Calculated properties

At the GGA-PBEsol level, CoNi3Si4 (space group Pm) (uniaxially strained by +3% along [010]) shows a volume of 11.7 Å³/atom.
At the PBE+D3(BJ) level, ordered In0.5Ga0.5Te (space group P-6m2) shows a volume of 32.4 Å³/atom.
At the PET-OMAD-S (machine-learned potential) level, AgCu2Al3O6 (space group C2/m) shows a volume of 10.3 Å³/atom.
According to r²SCAN+D3(BJ), TiPtS4 (space group P2/m) has a hole mass (harmonic mean over directions) of 0.589 m_e.
At the GGA-PBE level, Li2MnCoAs2 (space group P-4m2) (biaxially strained by -2.4% in the (001) plane) shows a net magnetic moment of 0.37 μB/atom.
According to HSE03, CaZnO2 (space group R3m) (ordered R3m structure with 38% unlike-atom pairs) has a theoretical band gap of 3.76 eV.
At the GGA-PBE level, Y2ScInN4 (space group I-4m2) shows a volume of 13.7 Å³/atom.
According to GGA-PBE, CdZrCSe (space group P3m1) (uniaxially strained by +1% along [0001]) (remark: without LO-TO splitting) has a highest zone-center phonon frequency of 729 cm-1.
At the GGA-PBE level, Ni2Ge (space group P6_3/mmc) shows a density of states within about 0.2 eV of the Fermi level of 0.601 states/eV per atom.
According to MACE-MPA-0 (machine-learned potential), Mg2ScBiO6 (space group P4/mmm) has a volume of 13.8 Å³/atom.
At the PBE+U level, Ba3LaFeO6 (space group R-3c) shows a volume of 17.2 Å³/atom.
At the PET-MAD-S 1.6 (machine-learned potential) level, Hf3ZrO8 (space group I-42m) (+2% uniaxial strain along [001]) shows an energy relative to the unstrained cell of 4.045 meV/atom and a uniaxial stress, positive in tension of 5.552 GPa.